When MgRh14Ir (P4/mmm, no. 123) is calculated with r²SCAN, the wavelength of the reflectance dip is 390 nm and the R_min at the reflectivity dip is 74 %.
We ran r²SCAN on ZrIrPdSn (F-43m, no. 216) and found that its wavelength of the reflectance dip is 480 nm and its R_min at the reflectivity dip is 40 %.
We ran r²SCAN on Zr2CAs (P6_3/mmc, no. 194) and found that its wavelength of the reflectance dip is 540 nm and its R_min at the reflectivity dip is 39 %.
We ran r²SCAN on CuGa (C2/m, no. 12) and found that its wavelength of the reflectance dip is 660 nm and its R_min at the reflectivity dip is 66 %.
When Ba4Pt3Ag (Pmm2, no. 25) is calculated with r²SCAN, the wavelength of the reflectance dip is 580 nm and the R_min at the reflectivity dip is 40 %.
We ran r²SCAN on ZrWSi (Pnma) and found that its wavelength of the reflectance dip is 400 nm and its R_min at the reflectivity dip is 46 %.
We ran r²SCAN on CaTiIr2Al (I-4m2, no. 119) and found that its wavelength of the reflectance dip is 740 nm and its R_min at the reflectivity dip is 44 %.
When Mg3IrGa (Pmmn) is calculated with r²SCAN, the wavelength of the reflectance dip is 630 nm and the R_min at the reflectivity dip is 53 %.